DFT results

With PBEsol, we obtain for ordered AlP$_{0.25}$As$_{0.5}$Sb$_{0.25}$ (Pmm2) a volume per atom of 23.7 A^3/atom.